Calculated properties

Calculations on AlSiTe (R-3m) with DFT-HSE06 yield a calculated minimum direct band gap of 2.17 eV, a calculated density of 3.52 g/cm³ and an E_compound − E_competing phases of 7 meV/atom.